r²SCAN run on a-InGaZnO4 at a low density of 4.75 g/cm³, O atom (neighbours Zn at 1.85 Å (which has 3 O), In at 2.06 Å (5 O), In at 2.15 Å (5 O); 3.59 Å from the defect) at an O vacancy holding one H (charge 0; as H on metal; the missing O was bonded to 2 In and 1 Zn; nearest metals In at 1.6 Å, Zn at 2.4 Å, In at 2.4 Å, Ga at 3.0 Å and In at 3.7 Å) (remark: a learned potential made the glass; it may ionize in a larger cell; this form is never the stable one in HSE06) finished: atomic s spin population ρs in the PAW sphere = 0.007 electrons, on-site p spin magnetisation within the PAW radius = 0.060 electrons
r²SCAN run on amorphous GaZnO_x (Ga/Zn = 5/1), Ga atom (neighbours O at 1.79, 1.87 and 1.94 Å; nearest metal Ga at 3.01 Å; 1.7 Å from the defect) at an O vacancy (charge +1; the missing O was bonded to 3 Ga; nearest metals Ga at 1.5 Å, Ga at 1.7 Å, Ga at 3.0 Å, Ga at 3.2 Å and Ga at 3.6 Å) (remark: a learned potential made the glass; this form is never the stable one in HSE06) finished: atomic s spin population ρs in the PAW sphere = 0.041 electrons, on-site p spin magnetisation within the PAW radius = 0.064 electrons, nd↑ − nd↓ in the atom's PAW sphere = 0.017 electrons
HSE06 on r²SCAN geometries run on amorphous InGaO_x (In/Ga = 1/1), O atom (neighbours Ga at 1.86 Å (which has 4 O), Ga at 1.93 Å (4 O), In at 2.15 Å (5 O); 2.95 Å from the defect) at an O vacancy with one H 3.2 Å away (charge 0; as H on metal; the missing O was bonded to 1 In and 2 Ga; the metals nearest to the vacant site are In at 1.6 Å, Ga at 2.0 Å, Ga at 2.7 Å, Ga at 3.5 Å and In at 3.7 Å) (remark: a learned potential made the glass; this form is never the stable one in HSE06) finished: atomic s spin population ρs in the PAW sphere = 0.005 electrons, on-site p spin magnetisation within the PAW radius = 0.053 electrons
HSE06 on r²SCAN geometries run on amorphous phase of In-Ga-Zn-O with 1:3:6 cation stoichiometry, In atom (neighbours O at 2.12, 2.17, 2.19 and 2.52 Å; nearest metal Zn at 3.09 Å; 2.81 Å from the defect) with the most spin in its sphere at an O vacancy holding one H (charge 0; as H on metal; the missing O was bonded to 1 In, 1 Ga and 2 Zn; nearest metals Ga at 1.9 Å, Zn at 2.0 Å, Zn at 2.3 Å, In at 2.8 Å and Ga at 3.6 Å) (remark: a learned potential made the glass; it may ionize in a larger cell; this form is never the stable one in HSE06) finished: atomic s spin population ρs in the PAW sphere = 0.217 electrons, on-site p spin magnetisation within the PAW radius = 0.063 electrons, nd↑ − nd↓ in the atom's PAW sphere = 0.000 electrons
r²SCAN run on amorphous phase of In-Ga-Zn-O with 1:1:2 cation stoichiometry, Zn atom (neighbours O at 1.96 and 2.01 Å; H at 1.63 Å; nearest metal Zn at 2.64 Å; 1.63 Å from the defect) at an O vacancy with one H 2.1 Å away (charge 0; as H on metal; the missing O was bonded to 1 In, 1 Ga and 2 Zn; the metals nearest to the vacant site are Zn at 1.6 Å, Zn at 1.9 Å, In at 2.2 Å, Ga at 3.0 Å and Ga at 3.5 Å) (remark: a learned potential made the glass; it may ionize in a larger cell; this form is never the stable one in HSE06) finished: atomic s spin population ρs in the PAW sphere = 0.036 electrons, on-site p spin magnetisation within the PAW radius = 0.062 electrons, nd↑ − nd↓ in the atom's PAW sphere = 0.008 electrons
LAK on r²SCAN geometries run on amorphous phase of In-Ga-Zn-O with 4:2:3 cation stoichiometry, O atom (neighbours Zn at 2.00 Å (which has 3 O), Zn at 2.10 Å (4 O), In at 2.12 Å (3 O), In at 2.21 Å (6 O); 2.72 Å from the defect) at an O vacancy holding one H (charge 0; as H on metal; the missing O was bonded to 2 In and 2 Zn; nearest metals In at 1.9 Å, Zn at 2.2 Å, In at 2.3 Å, Zn at 2.3 Å and In at 3.3 Å) (remark: a learned potential made the glass; this form is never the stable one in HSE06) finished: atomic s spin population ρs in the PAW sphere = 0.004 electrons, on-site p spin magnetisation within the PAW radius = 0.040 electrons
r²SCAN run on amorphous In2O3, In atom (neighbours O at 2.12, 2.14, 2.18, 2.21, 2.22 and 2.29 Å; nearest metal In at 3.00 Å; 4.63 Å from the defect) at an O vacancy with one H 3.3 Å away (charge 0; as H on metal; the missing O was bonded to 3 In; the metals nearest to the vacant site are In at 1.6 Å, In at 2.1 Å, In at 2.4 Å, In at 3.1 Å and In at 3.8 Å) (remark: a learned potential made the glass; this form is never the stable one in HSE06) finished: atomic s spin population ρs in the PAW sphere = 0.003 electrons, on-site p spin magnetisation within the PAW radius = 0.003 electrons, nd↑ − nd↓ in the atom's PAW sphere = 0.002 electrons
LAK on r²SCAN geometries run on amorphous GaZnO_x (Ga/Zn = 1/2), Zn atom (neighbours O at 1.97 and 1.97 Å; H at 1.62 Å; nearest metal Ga at 2.74 Å; 1.22 Å from the defect) at an O vacancy holding one H (charge 0; as H on metal; the missing O was bonded to 1 Ga and 2 Zn; nearest metals Zn at 1.2 Å, Ga at 1.7 Å, Zn at 2.5 Å, Zn at 3.3 Å and Ga at 3.4 Å) (remark: a learned potential made the glass; it may ionize in a larger cell; this form is never the stable one in HSE06) finished: atomic s spin population ρs in the PAW sphere = 0.008 electrons, on-site p spin magnetisation within the PAW radius = 0.048 electrons, nd↑ − nd↓ in the atom's PAW sphere = 0.018 electrons
HSE06 on r²SCAN geometries run on amorphous GaZnO_x (Ga/Zn = 1/5), Zn atom (neighbours O at 1.93, 1.95, 1.97 and 2.07 Å; nearest metal Zn at 2.71 Å; 3.67 Å from the defect) at an O vacancy holding one H (charge 0; as H on metal; the missing O was bonded to 4 Zn; nearest metals Zn at 1.8 Å, Zn at 1.9 Å, Zn at 2.1 Å, Zn at 2.4 Å and Zn at 3.6 Å) (remark: a learned potential made the glass; this form is never the stable one in HSE06) finished: atomic s spin population ρs in the PAW sphere = 0.003 electrons, on-site p spin magnetisation within the PAW radius = 0.002 electrons, nd↑ − nd↓ in the atom's PAW sphere = 0.000 electrons
HSE06 on r²SCAN geometries run on amorphous phase of In-Ga-Zn-O with 3:2:1 cation stoichiometry, O atom (neighbours Ga at 1.94 Å (which has 5 O), Ga at 1.96 Å (4 O), In at 2.20 Å (4 O), In at 2.54 Å (6 O); 2.74 Å from the defect) at an O vacancy with one H 2.8 Å away (charge 0; as H on metal; the missing O was bonded to 1 In, 1 Ga and 2 Zn; the metals nearest to the vacant site are Ga at 2.0 Å, In at 2.0 Å, Zn at 2.2 Å, Zn at 2.5 Å and In at 3.6 Å) (remark: a learned potential made the glass; it may ionize in a larger cell; this form is never the stable one in HSE06) finished: atomic s spin population ρs in the PAW sphere = 0.014 electrons, on-site p spin magnetisation within the PAW radius = 0.084 electrons
LAK on r²SCAN geometries run on amorphous InZnO_x (In/Zn = 2/1), In atom (neighbours O at 2.01, 2.06 and 2.08 Å; nearest metal In at 2.99 Å; 2.94 Å from the defect) with the most spin in its sphere at an O vacancy holding one H (charge 0; as H on metal; the missing O was bonded to 3 In; nearest metals In at 2.1 Å, In at 2.2 Å, In at 2.8 Å, In at 2.9 Å and In at 3.5 Å) (remark: a learned potential made the glass; the structure isn't a minimum in HSE06; this form is never the stable one in HSE06) finished: atomic s spin population ρs in the PAW sphere = 0.061 electrons, on-site p spin magnetisation within the PAW radius = 0.079 electrons, nd↑ − nd↓ in the atom's PAW sphere = 0.008 electrons
r²SCAN run on amorphous In-Ga oxide (In:Ga = 1:2), In atom (neighbours O at 2.04, 2.04, 2.07 and 2.17 Å; nearest metal Ga at 3.10 Å; 4.2 Å from the defect) at an O vacancy holding one H (charge 0; as H on metal; the missing O was bonded to 1 In and 2 Ga; nearest metals Ga at 1.8 Å, In at 2.2 Å, Ga at 2.3 Å, Ga at 3.3 Å and Ga at 3.7 Å) (remark: a learned potential made the glass; this form is never the stable one in HSE06) finished: atomic s spin population ρs in the PAW sphere = 0.002 electrons, on-site p spin magnetisation within the PAW radius = 0.001 electrons, nd↑ − nd↓ in the atom's PAW sphere = 0.000 electrons
LAK on r²SCAN geometries run on amorphous In-Ga oxide (In:Ga = 2:1), H atom (neighbours Ga at 1.59 Å (which has 3 O), In at 2.16 Å (5 O); nearest O at 2.31 and 2.36 Å) at an O vacancy with one H 2.7 Å away (charge 0; as H on metal; the missing O was bonded to 2 In and 2 Ga; the metals nearest to the vacant site are In at 1.9 Å, Ga at 2.1 Å, In at 2.2 Å, Ga at 2.5 Å and Ga at 3.6 Å) (remark: a learned potential made the glass; this form is never the stable one in HSE06) finished: atomic s spin population ρs in the PAW sphere = 0.019 electrons
LAK on r²SCAN geometries run on amorphous phase of In-Ga-Zn-O with 10:1:1 cation stoichiometry, O atom (neighbours In at 2.09 Å (which has 5 O), In at 2.13 Å (4 O), In at 2.14 Å (5 O), In at 2.43 Å (7 O); 2.78 Å from the defect) at an O vacancy (charge +1; the missing O was bonded to 2 In and 1 Ga; nearest metals In at 1.8 Å, In at 2.2 Å, Ga at 2.8 Å, In at 3.2 Å and In at 3.5 Å) (remark: a learned potential made the glass; it may ionize in a larger cell; this form is never the stable one in HSE06) finished: atomic s spin population ρs in the PAW sphere = 0.007 electrons, on-site p spin magnetisation within the PAW radius = 0.068 electrons
HSE06 on r²SCAN geometries run on amorphous phase of In-Ga-Zn-O with 2:1:1 cation stoichiometry, Ga atom (neighbours O at 1.84, 1.89 and 1.95 Å; nearest metal In at 2.97 Å; 1.75 Å from the defect) with the most spin in its sphere at an O vacancy with one H 2.0 Å away (charge 0; as H on metal; the missing O was bonded to 1 In, 1 Ga and 1 Zn; the metals nearest to the vacant site are Ga at 1.7 Å, In at 2.3 Å, Zn at 2.6 Å, Zn at 2.9 Å and Ga at 3.4 Å) (remark: a learned potential made the glass; this form is never the stable one in HSE06) finished: atomic s spin population ρs in the PAW sphere = 0.136 electrons, on-site p spin magnetisation within the PAW radius = 0.124 electrons, nd↑ − nd↓ in the atom's PAW sphere = 0.003 electrons
LAK on r²SCAN geometries run on Ga2O3 in the amorphous state, Ga atom (neighbours O at 1.84, 1.85, 1.89 and 1.91 Å; nearest metal Ga at 3.01 Å; 4.41 Å from the defect) at an O vacancy with one H 2.5 Å away (charge 0; as H on metal; the missing O was bonded to 3 Ga; the metals nearest to the vacant site are Ga at 1.8 Å, Ga at 1.8 Å, Ga at 2.5 Å, Ga at 3.1 Å and Ga at 3.4 Å) (remark: a learned potential made the glass; this form is never the stable one in HSE06) finished: atomic s spin population ρs in the PAW sphere = 0.005 electrons, on-site p spin magnetisation within the PAW radius = 0.005 electrons, nd↑ − nd↓ in the atom's PAW sphere = 0.001 electrons
r²SCAN run on amorphous GaZnO_x (Ga/Zn = 1/1), Ga atom (neighbours O at 1.83, 1.85, 1.85 and 1.92 Å; nearest metal Zn at 2.71 Å; 7.12 Å from the defect) at an O vacancy holding one H (charge 0; as H on metal; the missing O was bonded to 2 Ga and 1 Zn; nearest metals Ga at 1.9 Å, Ga at 2.0 Å, Zn at 3.4 Å, Ga at 3.7 Å and Ga at 3.7 Å) (remark: a learned potential made the glass; this form is never the stable one in HSE06) finished: atomic s spin population ρs in the PAW sphere = 0.002 electrons, on-site p spin magnetisation within the PAW radius = 0.002 electrons, nd↑ − nd↓ in the atom's PAW sphere = 0.001 electrons
HSE06 on r²SCAN geometries run on amorphous phase of In-Ga-Zn-O with 1:4:1 cation stoichiometry, Ga atom (neighbours O at 1.86, 1.87, 1.90, 2.00 and 2.00 Å; nearest metal Zn at 3.09 Å; 4.56 Å from the defect) at an O vacancy holding one H (charge 0; as H on metal; the missing O was bonded to 2 Ga; nearest metals Ga at 1.7 Å, Ga at 2.1 Å, Ga at 2.7 Å, Zn at 2.8 Å and Zn at 3.1 Å) (remark: a learned potential made the glass; it may ionize in a larger cell; this form is never the stable one in HSE06) finished: atomic s spin population ρs in the PAW sphere = 0.002 electrons, on-site p spin magnetisation within the PAW radius = 0.001 electrons, nd↑ − nd↓ in the atom's PAW sphere = 0.000 electrons
HSE06 on r²SCAN geometries run on amorphous GaZnO_x (Ga/Zn = 2/1), Zn atom (neighbours O at 1.94, 1.98, 2.05, 2.22 and 2.27 Å; nearest metal Ga at 3.12 Å; 3.34 Å from the defect) at an O vacancy with one H 3.6 Å away (charge 0; as H on metal; the missing O was bonded to 2 Ga and 1 Zn; the metals nearest to the vacant site are Ga at 1.6 Å, Ga at 1.8 Å, Zn at 2.1 Å, Ga at 3.2 Å and Ga at 3.3 Å) (remark: a learned potential made the glass; this form is never the stable one in HSE06) finished: atomic s spin population ρs in the PAW sphere = 0.003 electrons, on-site p spin magnetisation within the PAW radius = 0.003 electrons, nd↑ − nd↓ in the atom's PAW sphere = 0.003 electrons
LAK on r²SCAN geometries run on amorphous In-Ga-Zn oxide (In:Ga:Zn = 2:3:1), O atom (neighbours Ga at 1.85 Å (which has 4 O), Ga at 1.85 Å (5 O), In at 2.12 Å (3 O); 4.66 Å from the defect) at an O vacancy holding one H (charge 0; as H on metal; the missing O was bonded to 1 In and 2 Ga; nearest metals Ga at 1.8 Å, Ga at 2.0 Å, In at 2.5 Å, In at 2.6 Å and Ga at 3.5 Å) (remark: a learned potential made the glass; it may ionize in a larger cell; this form is never the stable one in HSE06) finished: atomic s spin population ρs in the PAW sphere = 0.009 electrons, on-site p spin magnetisation within the PAW radius = 0.042 electrons
r²SCAN run on amorphous InZnO_x (In/Zn = 1/1), O atom (neighbours Zn at 1.97 Å (which has 4 O), In at 2.22 Å (4 O), In at 2.26 Å (5 O), In at 2.30 Å (5 O); 4.16 Å from the defect) at an O vacancy holding one H (charge 0; as H on metal; the missing O was bonded to 3 In; nearest metals In at 2.0 Å, In at 2.3 Å, Zn at 2.8 Å, In at 2.8 Å and Zn at 3.2 Å) (remark: a learned potential made the glass; it may ionize in a larger cell; this form is never the stable one in HSE06) finished: atomic s spin population ρs in the PAW sphere = 0.011 electrons, on-site p spin magnetisation within the PAW radius = 0.063 electrons
LAK on r²SCAN geometries run on amorphous phase of In-Ga-Zn-O with 4:1:1 cation stoichiometry, H atom (neighbours Ga at 1.79 Å (which has 4 O), In at 1.84 Å (5 O); nearest O at 2.47 and 2.49 Å) at an O vacancy with one H 4.2 Å away (charge 0; as H on metal; the missing O was bonded to 1 In and 2 Ga; the metals nearest to the vacant site are In at 1.9 Å, Zn at 2.0 Å, In at 2.4 Å, In at 2.5 Å and Ga at 3.4 Å) (remark: a learned potential made the glass; the structure isn't a minimum in HSE06; this form is never the stable one in HSE06) finished: atomic s spin population ρs in the PAW sphere = 0.002 electrons
r²SCAN run on amorphous phase of In-Ga-Zn-O with 5:1:6 cation stoichiometry, In atom (neighbours O at 2.08, 2.13, 2.17 and 2.27 Å; H at 2.00 Å; nearest metal Zn at 3.01 Å; 2.0 Å from the defect) at an O vacancy holding one H (charge 0; as H on metal; the missing O was bonded to 2 In and 2 Zn; nearest metals In at 1.7 Å, In at 2.1 Å, Zn at 2.5 Å, Zn at 2.7 Å and Zn at 2.9 Å) (remark: a learned potential made the glass; it may ionize in a larger cell; this form is never the stable one in HSE06) finished: atomic s spin population ρs in the PAW sphere = 0.013 electrons, on-site p spin magnetisation within the PAW radius = 0.019 electrons, nd↑ − nd↓ in the atom's PAW sphere = 0.009 electrons
HSE06 on r²SCAN geometries run on amorphous phase of In-Ga-Zn-O with 5:1:3 cation stoichiometry, O atom (neighbours In at 2.09 Å (which has 5 O), In at 2.09 Å (4 O), In at 2.20 Å (6 O), Zn at 2.21 Å (5 O); 2.74 Å from the defect) at an O vacancy with one H 2.3 Å away (charge 0; as H on metal; the missing O was bonded to 3 In and 1 Zn; the metals nearest to the vacant site are In at 1.9 Å, In at 2.0 Å, In at 2.7 Å, Zn at 2.7 Å and In at 3.4 Å) (remark: a learned potential made the glass; the structure isn't a minimum in HSE06; this form is never the stable one in HSE06) finished: atomic s spin population ρs in the PAW sphere = 0.004 electrons, on-site p spin magnetisation within the PAW radius = 0.048 electrons
HSE06 on r²SCAN geometries run on amorphous In-Ga-Zn oxide (In:Ga:Zn = 1:1:4), H atom (neighbours Zn at 1.73 Å (which has 3 O), In at 1.94 Å (5 O); nearest O at 2.70 and 2.75 Å) at an O vacancy holding one H (charge 0; as H on metal; the missing O was bonded to 1 In and 2 Zn; nearest metals Zn at 1.6 Å, In at 2.1 Å, In at 2.5 Å, Ga at 3.0 Å and Zn at 3.0 Å) (remark: a learned potential made the glass; this form is never the stable one in HSE06) finished: atomic s spin population ρs in the PAW sphere = 0.027 electrons
HSE06 on r²SCAN geometries run on amorphous InZnO_x (In/Zn = 5/1), Zn atom (neighbours O at 1.85, 1.86 and 1.94 Å; H at 1.75 Å; nearest metal In at 3.08 Å; 1.75 Å from the defect) at interstitial H (charge 0; as H on metal; nearest metals Zn at 1.8 Å, In at 2.2 Å, In at 2.8 Å, In at 3.0 Å and Zn at 3.1 Å) (remark: a learned potential made the glass; the structure isn't a minimum in HSE06; this form is never the stable one in HSE06) finished: atomic s spin population ρs in the PAW sphere = -0.015 electrons, on-site p spin magnetisation within the PAW radius = 0.008 electrons, nd↑ − nd↓ in the atom's PAW sphere = 0.070 electrons
r²SCAN run on amorphous InZnO_x (In/Zn = 1/5), O atom (neighbours Zn at 1.96 Å (which has 4 O), In at 2.09 Å (5 O), Zn at 2.12 Å (5 O), In at 2.19 Å (4 O); 3.59 Å from the defect) at an O vacancy holding one H (charge 0; as H on metal; the missing O was bonded to 3 In; nearest metals In at 2.1 Å, In at 2.2 Å, In at 2.8 Å, In at 3.5 Å and Zn at 3.6 Å) (remark: a learned potential made the glass; it may ionize in a larger cell; this form is never the stable one in HSE06) finished: atomic s spin population ρs in the PAW sphere = 0.006 electrons, on-site p spin magnetisation within the PAW radius = 0.050 electrons
LAK on r²SCAN geometries run on amorphous InGaO_x (In/Ga = 1/5), Ga atom (neighbours O at 1.85, 1.85, 1.85 and 1.90 Å; nearest metal In at 2.95 Å; 2.27 Å from the defect) at an O vacancy with one H 3.9 Å away (charge 0; as H on metal; the missing O was bonded to 1 In and 2 Ga; the metals nearest to the vacant site are Ga at 1.8 Å, In at 1.8 Å, Ga at 2.3 Å, In at 3.3 Å and Ga at 3.5 Å) (remark: a learned potential made the glass; this form is never the stable one in HSE06) finished: atomic s spin population ρs in the PAW sphere = -0.002 electrons, on-site p spin magnetisation within the PAW radius = -0.002 electrons, nd↑ − nd↓ in the atom's PAW sphere = 0.003 electrons